harmonic transition-state theory on RPBE//rev-vdW-DF2 run on COOH(ads) → CO2(ads) + H(ads) on the Ru(10-15) surface finished: log10 of the forward rate constant in s⁻¹ at 200 °C = 4.0, log10 of the forward rate constant in s⁻¹ at 300 °C = 5.6, log10 of the forward rate constant in s⁻¹ at 400 °C = 6.7, log₁₀(k_−1/s⁻¹), reverse step, per site with θ = 1 for each reacting adsorbate, T = 300 °C = 3.3